DFT results

At the HSE06 on r²SCAN geometries level, an O atom (bonded to 1 In, 1 Ga and 2 Zn at 1.85 to 2.11 Å) in amorphous InGaZnO4 of low density (5.24 g/cm³) (defect-free, quenched sample 1) (remark: such values missed their lab check; a learned potential made the glass) shows a quadrupole coupling C_Q of ¹⁷O of 3.12 MHz. According to r²SCAN ΔSCF on r²SCAN+rVV10 geometries, an N atom (in C4H12NSi; bonded to H, C and Si; accepting an H bond from O) of the adsorbed product of the step O-H* + SiH2(NHtBu)2 → O-SiH2(NHtBu)* + tBuNH2 on amorphous SiO$_{2}$ surface with OH at an areal density of 4.1 nm⁻² (adsorbed at an areal density of 0.69/nm²) (remark: its lab check passed, but had no case like this; one small patch, and a learned potential made the glass; the surface is metastable, as it has a lower form; the product may have lower forms) has a core-level N 1s binding energy (from the vacuum level of the adsorbate-free surface, calibrated to one measured line) of 404.27 eV. At the optB88-vdW//rev-vdW-DF2 level, CH$_{4}$ on Ru(0001) (remark: the same calculation in rev-vdW-DF2 missed its lab check on binding energies) shows a harmonic free energy of adsorption at 10 Pa (200 °C) of 0.62 eV, a harmonic free energy of adsorption at 10 Pa (300 °C) of 0.77 eV and a harmonic free energy of adsorption at 10 Pa (400 °C) of 0.92 eV. At the HSE06 on r²SCAN geometries level, an ordered alloy with Sn substituting for 1 of 32 Si atoms in silicon [Fd-3m, #227] (neutral Si$_{31}$Sn supercell, space group I-43m, uniaxial tension along [111], all other stress components relaxed) (remark: on a coarse k-mesh that may miss the band edges) shows a band gap (from the highest filled to the lowest empty level, so zero if the guest adds carriers, at r2SCAN's highest stress) of 0.00 eV.